{"compound": "CuOPTh", "space_group": "P4/nmm", "method": "r2SCAN meta-GGA", "energy of formation [eV per atom]": -2.18}
{"compound": "Li3WO3N", "space_group": "I-43m", "method": "r2SCAN meta-GGA", "density [g/cm³]": 6.17, "energy above competing phases [meV/atom]": 26, "cohesive energy [eV/atom]": 5.22}
{"compound": "Sc2(SO4)3", "space_group": "R-3c", "method": "r²SCAN+rVV10", "theoretical band gap [eV]": 5.11}
{"compound": "HfRh2Zn", "space_group": "Fm-3m", "method": "r2SCAN meta-GGA", "energy of formation [eV per atom]": -0.90}
{"compound": "CdH2Pd2", "space_group": "I4/mmm", "method": "r2SCAN meta-GGA", "net moment [μB per atom]": 0.00}
{"compound": "Ra2TiSnO6", "space_group": "Fm-3m", "method": "r²SCAN with independent particles and G0W0's gap, at long wavelengths", "long-wave birefringence by independent particles": 0.000, "long-wave refractive index by independent particles": 2.12}
{"compound": "Sb2O3 (diantimony trioxide)", "space_group": "Pnma", "method": "r2SCAN meta-GGA", "net moment [μB per atom]": 0.00}
{"compound": "BiCs2H2In", "space_group": "Imm2", "system": "gap: own, wavelength: 589, thickness: 500", "method": "r²SCAN with independent particles and r²SCAN's gap, where absorption reaches 1 per μm", "remark": "by direct transitions alone, 0.11 eV above the indirect gap", "photon energy at which absorption reaches 1 per μm [eV]": 1.55}
{"compound": "BSb3Zr5", "space_group": "P63/mcm", "method": "a learned potential, quasi-harmonic to first order, on a structure that the potential relaxed and DFT didn't", "thermal expansion along c at 300 K by a learned potential [10⁻⁶/K]": 10.8}
{"compound": "M'-yttrium orthotantalate", "space_group": "P2/c", "method": "r2SCAN meta-GGA", "highest vibration at Γ, without the longitudinal shift [cm⁻¹]": 815, "strongest Raman line between 700 and 1400 cm⁻¹ [cm⁻¹]": 815, "scattering efficiency of the strongest Raman line between 700 and 1400 cm⁻¹ [10⁻⁹ per cm and steradian]": 201.3, "scattering efficiency of all the Raman lines between 700 and 1400 cm⁻¹, longitudinal ones aside [10⁻⁹ per cm and steradian]": 201.3, "share of the strongest Raman line between 700 and 1400 cm⁻¹ in the spectrum's area [%]": 28, "experimental value": "highest zone-centre phonon 818 cm⁻¹ (M' (modified monoclinic), powder, Raman-active modes only, Raman spectroscopy)"}
{"compound": "AgCsTe", "space_group": "Cmce", "method": "r²SCAN+rVV10", "energy of formation [eV per atom]": -0.73}
{"compound": "GaInSe2", "space_group": "R3m", "method": "r²SCAN+rVV10", "hole mass in the heaviest direction [mₑ]": 1.67, "holes' distance to the next band at their edge [eV]": 0.97, "electrons' least distance to the next band, among the states near their edge [eV]": 1.80, "holes' least distance to the next band, among the states near their edge [eV]": 0.88, "distance from the electrons' edge to the other spin's [eV]": 0.00, "distance from the holes' edge to the other spin's [eV]": 0.00}